[r²SCAN] MgRhIrO₆ (P-31c): DOS at EF = 0.53 per eV per atom
[r²SCAN] Ni₄Rh₃Ir₄ (Immm): DOS at EF = 1.08 per eV per atom
[r²SCAN] EuPd2As2 (I4/mmm): DOS at EF = 0.49 per eV per atom
[r²SCAN] Nb3Cu2N (P4132): DOS at EF = 0.73 per eV per atom